First-principles data

At the r²SCAN level, cubic NaMgHgSb (F-43m) shows a distance between the nearest magnesium and mercury atoms of 3.15 Å, a distance between the nearest magnesium and antimony atoms of 3.15 Å and a distance between the nearest sodium and mercury atoms of 3.15 Å.

At the r2SCAN+U+rVV10 level, monoclinic MgMnBr₄ (P2/m) shows an effective mass of electrons of 2.00 m0.